Computed values

## GaSiO3 (P-31m, No. 162)
r2SCAN results
κ_lat along the a axis at 600 K from the phonon Boltzmann equation in r2SCAN: 19.52 W/mK
lattice thermal conductivity along the b axis at 600 K (BTE, r2SCAN): 19.52 W/mK
κ_L along c at 600 K (r2SCAN-BTE): 12.31 W/mK
κ-weighted median phonon MFP (r2SCAN, BTE, 600 K): 101.7 nm
isotopically pure average lattice thermal conductivity at 600 K (r2SCAN, BTE): 17.21 W/mK
Γ_4ph/Γ_total of heat-carrying phonons at 600 K (r2SCAN, BTE): 4.1 %